Simulation summary

- N2H4 adsorbed on Ru(10-15) precovered with 8.9 NH per nm², 1.35 nm² cell: r2SCAN+rVV10//rev-vdW-DF2 (remark: the same calculation in rev-vdW-DF2 missed its lab check on clean surfaces) adsorbate binding energy (negative = attractive) -1.30 eV, adsorption energy difference from the bare surface (positive if weaker) 0.95 eV
- InMe3 adsorbed on GaAs(100)-(2×2), ending in As dimers with one H each, coverage 0.78 × 10¹⁴ cm⁻², molecular state: r2SCAN+rVV10 (remark: not checked against measurements; at best metastable, as a reacted form is lower in r2SCAN+rVV10) electronic adsorption energy ΔE_ads, exothermic negative -0.87 eV
- Ru(dmbd)(CO)3 adsorbed on Al/Ru-terminated RuAl(110), dmbd: 2,3-dimethylbutadiene: optB88-vdW//rev-vdW-DF2 (remark: the same calculation in rev-vdW-DF2 missed its lab check; some starts fell apart, so it may be short-lived) adsorbate binding energy (negative = attractive) -2.82 eV, E_f (vs. Ru(s), CH4(g), H2O(g), H2(g)) 8.04 eV
- TiCl4(ads) on C54-TiSi2(111) (Si-term., 17.6 H/nm² preadsorbed), slab area 1.36 × 10⁻¹⁴ cm² per cell: r2SCAN+rVV10//rev-vdW-DF2 (remark: the same calculation in rev-vdW-DF2 missed its lab check on clean surfaces; the surface itself rearranges; the layer has a lower arrangement that the search missed; the search may have missed a lower arrangement of the layer; may include a further rebuilding of the surface) adsorbate binding energy (negative = attractive) -0.45 eV
- CO on Al/Ni-terminated NiAl(110) with 12.8 preadsorbed Al atoms/nm², slab area 0.94 × 10⁻¹⁴ cm² per cell: r2SCAN+rVV10//rev-vdW-DF2 (remark: the same calculation in rev-vdW-DF2 missed its lab check on clean surfaces; the surface itself rearranges) adsorbate binding energy (negative = attractive) -0.75 eV, adsorption energy difference from the bare surface (positive if weaker) 0.72 eV
- CH2CO on MnP-type RhSi(011) (axes b < a < c), Si termination, precovered with 15.2 Si per nm², slab area 1.58 × 10⁻¹⁴ cm² per cell: rev-vdW-DF2 (remark: this method missed its lab check on clean surfaces) adsorbate binding energy (negative = attractive) -1.92 eV, adsorption energy difference from the bare surface (positive if weaker) -0.23 eV
- adsorbed SiHCl3 on tetragonal MoSi2(112) (Si termination, 19.4 Mo/nm² preadsorbed), slab area 1.24 × 10⁻¹⁴ cm² per cell: RPBE//rev-vdW-DF2 (remark: the same calculation in rev-vdW-DF2 missed its lab check on clean surfaces; an adsorbed state may be short-lived; it may split as it lands) adsorbate binding energy (negative = attractive) -0.20 eV
- CH3OH* on Al-terminated D0₂₃ (tI16) ZrAl3(110): r2SCAN+rVV10//rev-vdW-DF2 (remark: the same calculation in rev-vdW-DF2 missed its lab check) adsorbate binding energy (negative = attractive) -0.87 eV, reaction energy to form it from the gases CH4, H2O and H2 0.41 eV